{"compound": "monoclinic sodium lithium strontium bromide NaLiSrBr₄", "space_group": "Cm, no. 8", "system": "P = 3 GPa", "method": "HSE06+BSE", "lowest direct exciton binding energy [eV]": 0.743, "n_BSE(589 nm)": 1.971}
{"compound": "cubic Ti₆SiAs", "space_group": "Pm-3, no. 200", "method": "PBEsol", "remark": "doubtful", "electron-phonon coupling constant λ": 1.229, "electron mean free path λ (300 K) [nm]": 0.984}
{"compound": "1T-NbTe2", "space_group": "P-3m1", "method": "r2SCAN+SOC", "DOS near EF (about ±0.2 eV) [states/eV per atom]": 0.690}
{"compound": "hexagonal MgMo₄GeC₂", "space_group": "P-6m2, no. 187", "method": "PBEsol", "remark": "without LO-TO splitting", "highest Γ-point phonon frequency [cm-1]": 613}
{"compound": "tetragonal strontium copper silicide SrCu₂Si₂", "space_group": "I4/mmm, no. 139", "method": "rSCAN", "DOS near EF (about ±0.2 eV) [states/eV per atom]": 0.308}
{"compound": "Ba3Sr3As2PBr3", "space_group": "Cm", "system": "+3.6% biaxial strain in the (010) plane, other dimensions held", "method": "PBEsol", "static dielectric constant ε0": 17.2}
{"compound": "tetragonal Hf₃Zn₂In intermetallic", "space_group": "P4/mmm, no. 123", "system": "uniaxial [001] strain of +1%", "method": "r2SCAN", "mean atomic volume [Å³ per atom]": 19.0}
{"compound": "tetragonal MnAgZnIn intermetallic", "space_group": "P4mm, no. 99", "system": "-2.25% strain along [110], no Poisson relaxation", "method": "r2SCAN", "lowest Γ-point phonon frequency excluding acoustic modes (imaginary reported as negative) [cm-1]": 75.45}
{"compound": "orthorhombic scandium arsenate (ScAsO₄)", "space_group": "Cmmm, no. 65", "method": "PBEsol", "hole effective mass (harmonic mean over directions) [m_0]": 1.767, "isotropic shear modulus μ (Hill approximation) [GPa]": 104.0, "E_Hill [GPa]": 265.2, "ν_VRH": 0.275, "isotropic aggregate VP [km s⁻¹]": 8.387}
{"compound": "orthorhombic Al₃BSbAs₃", "space_group": "Amm2, no. 38", "method": "r2SCAN", "remark": "doubtful", "effective mass of electrons [m_0]": 0.22}
{"compound": "trigonal MgH₂CdO₂Cl₂", "space_group": "P3m1, no. 156", "method": "LDA", "remark": "doubtful: it includes the strain energy of another functional's geometry", "ΔEf [eV per atom]": -1.68}
{"compound": "orthorhombic H₅NF₂", "space_group": "Imm2, no. 44", "method": "DD-PBE0", "calculated minimum direct energy gap [eV]": 13.13}
{"compound": "orthorhombic calcium aluminum selenide CaAl₂Se₄", "space_group": "Cccm, no. 66", "method": "PBEsol", "average ε∞": 6.295, "static refractive index n(0) averaged over directions": 2.509}
{"compound": "monoclinic Ba₂C₂Te", "space_group": "C2/m, no. 12", "method": "MACE-MPA-0 (machine-learned potential)", "remark": "doubtful: it relaxed to a cell whose proportions differ from the given one's by over 8%", "isotropic shear modulus μ (Hill approximation) [GPa]": 14.51, "E_Hill [GPa]": 38.53, "ν_VRH": 0.327, "isotropic aggregate VP [km s⁻¹]": 3.518, "aggregate shear-wave velocity VS [km s⁻¹]": 1.782, "Debye temperature (elastic) [K]": 189.4}
{"compound": "rhombohedral Ca₂MgGa₃ intermetallic", "space_group": "R-3m, no. 166", "method": "PBEsol", "ρ(300 K) [μΩ-cm]": 15.4}
{"compound": "monoclinic Si₇C", "space_group": "Pm, no. 6", "system": "cell parameters taken from Ge₇C", "method": "PBEsol", "DOS near EF (about ±0.2 eV) [states/eV per atom]": 0.076}
{"compound": "ScInS2", "space_group": "P63/mmc", "system": "-1.5% biaxial strain in the (0001) plane", "method": "r2SCAN", "lowest Γ-point phonon frequency excluding acoustic modes (imaginary reported as negative) [cm-1]": 30.46}
{"compound": "tetragonal beryllium cadmium telluride Be₄CdTe₅", "space_group": "I-4m2, no. 119", "method": "PET-OMat-S (machine-learned potential)", "C44 [GPa]": 36.35, "ν_VRH": 0.251, "isotropic aggregate VP [km s⁻¹]": 4.168, "aggregate shear-wave velocity VS [km s⁻¹]": 2.404, "Debye temperature (elastic) [K]": 271.4}
{"compound": "cubic aluminum fluoride", "method": "PBEsol", "average ε∞": 1.927, "static refractive index n(0) averaged over directions": 1.388, "Δn (ne − no)": 0.000, "experiment": "AlF3 (R-3c): refractive index 1.38 (at 589 nm)"}
{"compound": "monoclinic scandium lutetium indium sulfide Sc₆Lu₂InS₃", "space_group": "C2/m, no. 12", "method": "r2SCAN", "lowest Γ-point phonon frequency excluding acoustic modes (imaginary reported as negative) [cm-1]": 51.88}
{"compound": "Y3InN", "space_group": "Pm-3m", "system": "+2.25% biaxial strain in the (001) plane, other dimensions held", "method": "HSE06", "calculated bandgap energy [eV]": 0.00}
{"compound": "monoclinic platinum thallium fluoride PtTlF₆", "space_group": "C2/m, no. 12", "method": "rVV10", "remark": "doubtful: it relaxed to a cell whose proportions differ from the given one's by over 8%", "ΔEf [eV per atom]": -1.63}
{"compound": "rhombohedral Ga₅PN₂Sb₂", "space_group": "R3m, no. 160", "method": "PET-OMAD-S (machine-learned potential)", "C44 [GPa]": 26.60, "ν_VRH": 0.365, "isotropic aggregate VP [km s⁻¹]": 4.241, "aggregate shear-wave velocity VS [km s⁻¹]": 1.957, "Debye temperature (elastic) [K]": 244.8}
{"compound": "ZnHgTi2O6", "space_group": "R3", "system": "+1.2% uniaxial strain along [0001]", "method": "r2SCAN", "remark": "without LO-TO splitting", "highest Γ-point phonon frequency [cm-1]": 693}